Computed values

## stannite Ag2CdGeSe4 (I-42m)
GW (G0W0 from HSE06) results
calculated energy band gap: 1.31 eV

## CuGa2AsS2 (I-4m2)
r2SCAN results
u_rms,∥c(S, 298 K): 0.091 Å
r.m.s. amplitude of thermal vibration of S transverse to the c-axis at T = 298 K: 0.090 Å

## Ti2RuIr (P4/mmm)
r2SCAN results
V_zz(Ir): -10.8 ×10²¹ V/m²
asymmetry parameter η of the Ir EFG tensor: 0.00
Ir quadrupolar coupling constant C_Q (absolute value): 213 MHz
highest nuclear quadrupole resonance frequency of iridium: 107 MHz

## WTcTe4 (P1)
r2SCAN+rVV10 results
density of states at the Fermi energy including spin-orbit interaction: 0.07 per eV per atom

## I41md TaAs(001) on Cmc21 WP2(010)
r2SCAN+rVV10 results
remark: the work of separation and contact potential missed their lab checks
interfacial work of separation: 1.38 J m-2
ΔΦ (TaAs relative to WP2): -0.72 eV

## Ti3Ir2Ga3 (P-62m)
r2SCAN results
V_zz(Ir): 9.87 ×10²¹ V/m²
asymmetry parameter η of the Ir EFG tensor: 0.00

## BaZrO3 (I4/mcm), La atom occupying a Ba lattice site (La(Ba)), Δμ at the growth limit of lowest defect ΔH_f
r2SCAN with HSE06 band edges results
remark: further charges may be stable
formation energy in the +1 charge state with the Fermi level at the valence band maximum: -3.77 eV

## ScPtAlSi (Cmc21)
r2SCAN results
V_zz(Pt): 12.9 ×10²¹ V/m²
asymmetry parameter η of the Pt EFG tensor: 0.16